FeCo2S4 in I41/amd, Cr substituting for Fe, 1 in 4
functional: DFT (r2SCAN)
DOS within ~0.4 eV of EF: 0.747 states/eV per atom

trigonal Hf2ZrC3 in P-3m1
functional: DFT (LDA)
DOS within ~0.4 eV of EF: 0.153 states/eV per atom

TiTaIr2 in P4/mmm, neutral Ir-on-Ti antisite, 32-atom cell
functional: r2SCAN-L
DOS within ~0.4 eV of EF: 0.570 states/eV per atom

monoclinic GeSi6C6Sn in Cm
functional: DFT (PBEsol)
remark: doubtful: it relaxed to a cell whose proportions differ from the given one's by over 8%
DOS within ~0.4 eV of EF: 0.089 states/eV per atom

Sc2Pd3Sn2 in R3m, neutral Pd vacancy (14-fold site), 28-atom cell
functional: HISS
DOS within ~0.4 eV of EF: 0.437 states/eV per atom

Au2Zn3 in P-3m1, Ni substituting for Au, 1 in 18
functional: DFT (PBEsol)
DOS within ~0.4 eV of EF: 0.347 states/eV per atom

orthorhombic La2CoAl8 in Cmmm, substitutional mercury on the aluminum site (site 3 of 3), site fraction 1/24
functional: DFT (PBEsol)
DOS within ~0.4 eV of EF: 0.377 states/eV per atom

LaCoGe2Si in Fmm2
functional: r2SCAN+rVV10
DOS within ~0.4 eV of EF: 0.350 states/eV per atom